formula	symmetry	case	theory	remark	result
C2H6N4Se2	P2_1/c	at p = 4.5 GPa	BEEF-vdW	-	mean electron effective mass 1.90 m_e
KZnP	P-6m2	-	BEEF-vdW	-	theoretical smallest direct gap 0.842 eV
Zr2NbReS8	Imm2	+0.75% uniaxial strain along [001]	rVV10	-	volume 20.9 Å³/atom
Au4In4TeSe7	Pm	-	r²SCAN	doubtful: it includes the strain energy of another functional's geometry	formation energy -0.45 eV/atom